Calculated properties

With rSCAN, we obtain for CsCdCoH6 (P312) (at a pressure of 12 GPa) an electron band mass of 1.06 m0. With r2SCAN+D3(BJ), we obtain for krypton (P63/mmc) (uniaxial strain ε = -1% along [1-100]) an electron band mass of 0.47 m0. Experimentally, unstrained Kr (solid, Fm-3m) has an electron mass of 0.5 m_e (from Wannier series of methyl iodide impurity, impurity absorption spectra). Calculations on C2N4O4S3 (C2/c) ((001) plane strained biaxially by -3%) with rVV10 yield an electron band mass of 2.48 m0. Calculations on C22H18N4O6S2 (P21/c) (uniaxial strain ε = +1.5% along [100]) with r2SCAN+D3(BJ) (remark: doubtful) yield an electron band mass of 5.39 m0. Calculations on potassium niobium oxide (P4mm) ((110) plane strained biaxially by -1%) with GLLB-SC (remark: doubtful) yield an electron band mass of 0.55 m0. Calculations on HgPbS2 (P-4m2) with AK13 yield an electron band mass of 0.43 m0. With mBEEF, we obtain for C16H24B2P2 (P-1) an electron band mass of 2.24 m0. With GGA-PBEsol, we obtain for Ca3Sc2O6 (I4/mmm) an electron band mass of 1.49 m0.